First-principles data

We ran rev-vdW-DF2//r²SCAN+rVV10 on the etch step (*Si)SiBr3 + Br(g) → *Si• + SiBr4(g) (Br• breaking the last Si-Si back bond; once the site has reacted with 2 HBr) on H-terminated Si(111) with one H per top-layer Si atom (cell area 1.15 nm²) (remark: not checked against measurements; without the halogen atom's spin-orbit coupling) and found that its adsorption energy of the reactant in the initial state, negative when bound is -0.45 eV. When I in an interstitial position (Iᵢ) in TiAl₃ in I4/mmm (lowest-energy site, I kicks out Al and occupies its site, I coordinated by 4 Ti and 8 Al, host Al displaced off-lattice, I referenced to HI with H₂ as by-product) is calculated with PBEsol on rescaled r²SCAN geometries (remark: not checked against measurements; the lowest interstitial has a host atom off its site, which may take a high barrier to reach; a lower, broken-up form of the interstitial isn't counted), the dissolution energy neglecting zero-point vibrations is 4.62 eV and the energy of solution corrected for zero-point vibrations using r2SCAN frequencies is 4.64 eV.